Computed values

When Ga5As4Sb [I-4m2] is calculated with r2SCAN meta-GGA, the direction-averaged hole mass m_h (harmonic mean) is 0.097 m₀.
When tetragonal MoPd₃Zn₂ [P4/mmm, tetragonal] is calculated with MACE-MPA-0 (machine-learned potential), the lowest ω_opt(Γ) (< 0 if imaginary) is 75.83 1/cm.
When orthorhombic MgTi₂Pt₂ [Immm, orthorhombic] is calculated with r2SCAN meta-GGA, the DOS near E_F (about ±0.2 eV) is 0.666 states/eV per atom, the electron spin polarization in an energy window around E_F is 1.06 %, the largest single-site spin moment (m_max) is 0.559 μB, the direction-averaged ω_p is 3.813 eV and the (ρλ)_avg over directions is 14.02 10⁻¹⁶ Ω m².
We ran optB88-vdW on tetragonal ordered ZnS₀.₅Se₀.₅ [P4̄m2, tetragonal] (+0.8% biaxial strain in the (001) plane) and found that its volume is 22.1 Å^3/atom.